Simulation summary

LAK on r2SCAN geometries predicts that an O atom (bonded to 1 In, 1 Ga and 1 Zn; 3.95 Å from the defect) at interstitial H (charge -1; as a hydroxyl; nearest metals Zn at 2.4 Å, Ga at 2.6 Å, Zn at 2.6 Å, Ga at 2.7 Å and Zn at 2.8 Å) in amorphous In-Ga-Zn-O (In:Ga:Zn = 1:1:4) (remark: such values missed their lab check; a learned potential made the glass; the structure isn't a minimum in HSE06; it may ionize in a larger cell; metals trap two of the electrons, and in HSE06 such forms are almost never as stable as charge +1; includes a lasting rearrangement of the glass) has a C_Q (e²qQ/h) of ¹⁷O of 3.60 MHz. RPBE on r2SCAN geometries gives substitutional lithium on the molybdenum site in MoP in P-6m2 (remark: not checked against measurements) a heat of solution of lithium (references: bulk Li and bulk Mo) of 1.03 eV. r2SCAN+rVV10 on rev-vdW-DF2 geometries predicts that an ordered monolayer of the carboxylic acid C7HF5O2 (R-COOH → RCOO* + H*, R = pentafluorophenyl, H* on a surface anion) on adsorbate-free monoclinic ZrO2(-111) surface (1-molecule cell, 2.25 molecules/nm²) (remark: this kind of calculation missed its lab check; such changes were mostly too negative) has a coating-induced work function change Δφ from the vacuum level shift under flat-band conditions of -0.38 eV. rev-vdW-DF2 gives the reaction Ir(C2H4)2(acac)* + H* → Ir(C2H4)2* + Hacac* on Ir(100) (Hacac: acetylacetone (enol), acac: acetylacetonate) (remark: this method puts whole depositions too far uphill; a bond is so stretched that an adsorbate may be little more than its pieces) a ΔrE for separately adsorbed species of -1.05 eV. harmonic transition-state theory on r2SCAN+rVV10//rev-vdW-DF2 gives the reaction CH2CH* → CH2C* + H* on Rh(100) (remark: the same calculation in rev-vdW-DF2 missed its lab check on barriers) a log₁₀ of the forward rate constant kf (s⁻¹) at 200 °C of 9.7, a log₁₀ of the forward rate constant kf (s⁻¹) at 300 °C of 10.4, a log₁₀ of the forward rate constant kf (s⁻¹) at 400 °C of 10.8 and a base-10 logarithm of the per-site reverse rate constant in s⁻¹ at 300 °C and unit coverages of 5.5. PBEsol ΔSCF on r2SCAN geometries gives La on Hf's site next to W on Hf's site in monoclinic HfO2 in P21/c (charge +1, atom: O with 1 W at 1.86 Å, 1 Hf at 2.23 Å and 1 La at 2.48 Å, 1.9 Å from the defect) (remark: such values missed their lab check) an O 1s core-level shift relative to the same site in the perfect crystal of 0.74 eV and an O 1s binding energy minus its site-averaged value in the defect-free lattice of 0.50 eV. PBE0-D3(BJ)/SMD//B3LYP-D4 predicts that the aqueous reaction HCl + Al(OH)2(NH2)(H2O) → NH3 + AlCl(OH)2(H2O) (undissociated molecules at 1 mol/L in pure water, no explicit solvent) (remark: checked against only a few measurements) has a free-energy change ΔG from reactants to products at 25 °C of -12.5 kJ mol⁻¹. r2SCAN+rVV10 predicts that the etch step (*Si)Si(OH)3 + H2O(g) + NH3(g) → *SiH + NH3(g) + Si(OH)4(g) (H2O breaking the last Si-Si back bond, with NH3 as the proton's relay; once the site has reacted with 2 H2O) on slab of Si(110) whose top-layer atoms are each capped with one H (simulation cell of 1.25 nm²) (remark: this method missed its lab check on barriers; a higher saddle may lie on the way; may include the relief of strain in an etched pit; the saddle covers only a later part of the step; the saddle covers only part of the step) has a ΔE‡_rev (adsorbed products → TS) of 2.23 eV. LAK ΔSCF on r2SCAN geometries predicts that the O atom (of those within 4 Å) whose 1s level changes most at an O vacancy (charge 0) in In-Zn-O in the amorphous phase (In:Zn at. ratio 5:1) (remark: not checked against measurements; a learned potential made the glass; most sites may ionize in a larger cell; some sites aren't minima in HSE06; some sites include a lasting rearrangement of the glass) has a mean shift in O 1s core-electron binding energy (ΔCEBE) across 21 sites, measured from the oxygen average in the defect-free film of 0.03 eV, a XPS binding-energy shift of O 1s from the oxygen average in the defect-free film (lowest value among 21 sites) of -0.96 eV, an O 1s core-level binding energy shift relative to the O average in the defect-free film (maximum over 21 sites) of 0.58 eV, a 1-standard-deviation spread of the O 1s XPS chemical shift over 21 sites of 0.39 eV, a chemical shift of the O 1s binding energy with respect to its average in the defect-free film, averaged over the 3 O atoms bound to 2 In and 2 Zn of -0.02 eV and an O 1s BE shift vs. the defect-free film's O mean (average of the 4 sites with 3 In as bonded neighbors) of -0.50 eV. r2SCAN ΔSCF on HSE06 geometries predicts that an O atom (bonded to 3 Al at 1.72 to 1.87 Å; 1.8 Å into the amorphous Al2O3 from the interface) in a stack of Al2O3 on gallium-terminated (001) GaSb (remark: atoms' shifts narrowly missed their lab check; one small model of the interface) has an O 1s BE shift (reference: mean peak position inside the amorphous Al2O3 film) of -0.37 eV. HSE06 hybrid DFT gives substitutional manganese on the silicon site in sinoite (Si2N2O) (charge -1, spin 2, about C1 symmetry, nucleus: Si with 1 O at 1.64 Å and 3 N at 1.68 to 1.74 Å, 3.0 Å from the atom with the most spin) (remark: the isotropic part lacks core polarization) a ²⁹Si principal hyperfine coupling constant (smallest in magnitude) of -3.06 MHz, a median-magnitude eigenvalue of A(²⁹Si) of -3.31 MHz and a largest-magnitude principal component of A(²⁹Si) of -4.99 MHz. harmonic transition-state theory on RPBE//rev-vdW-DF2 predicts that the reaction HI* → H* + I* on Ru/Si-terminated CsCl-type RuSi(110) precovered with 5.1 I per nm² (in-plane cell area 0.97 nm²) (remark: the layer rearranges into a higher form than its reference, and a lower one may exist) has a base-10 logarithm of the per-site reverse rate constant in s⁻¹ at 300 °C and unit coverages of 9.3. HSE06 on r2SCAN geometries gives a Zn atom (bonded to 5 O; 3.66 Å from the defect) at an O vacancy holding one H (charge +1; as H on metal; the missing O was bonded to 1 In, 1 Ga and 1 Zn; nearest metals Ga at 1.7 Å, Zn at 1.8 Å, In at 2.3 Å, Zn at 3.4 Å and In at 3.5 Å) in amorphous In-Ga-Zn-O (In:Ga:Zn = 5:1:3) (remark: such values missed their lab check; a learned potential made the glass) a nuclear quadrupole coupling constant C_Q of ⁶⁷Zn of 20.8 MHz. PBEsol on rescaled r2SCAN geometries gives a free-standing (111) nanofilm (thickness 0.71 nm) of Au in Fm-3m (3 atomic planes, ordered array of 6.8 Cl adatoms per nm² on the upper surface, at 300 K, current flow in the [1-21] direction) (remark: not checked against measurements; the adsorbed atoms are so close that they probably repel and overlap) a Sharvin conductance per width GSh/W at a Fermi-level offset of -0.2 eV of 7.44 G₀/nm, a Sharvin conductance per width GSh/W at a Fermi-level offset of -0.1 eV of 7.87 G₀/nm, a Sharvin conductance per width GSh/W at a Fermi-level offset of +0.1 eV of 6.89 G₀/nm and a Sharvin conductance per width GSh/W at a Fermi-level offset of +0.2 eV of 6.71 G₀/nm. r2SCAN+rVV10 gives the removal of one surface atom as CuF2(g) on F/Cu(100) with 11.8 F atoms nm⁻² adsorbed on the originally clean surface (surface area of 1.01 nm² per cell) (remark: not checked against measurements; a rebuilt layer, which a real surface needn't reach; an upper bound) an energy required for removal at the least strongly held site found, any ligands being taken from the surface of 3.27 eV. r2SCAN on HSE06 geometries gives an interstitial rhodium atom in α-Al2O3 (charge +1, spin 1, about S6 symmetry, nucleus: Al with 6 O at 1.82 to 2.09 Å and 1 Rh at 2.24 Å, 2.24 Å from the atom with the most spin, mean of 2 alike) (remark: the isotropic part lacks core polarization) a ²⁷Al Fermi contact coupling A_iso of -14.9 MHz and a b(²⁷Al) = (A∥ − A_iso)/2 of 0.71 MHz.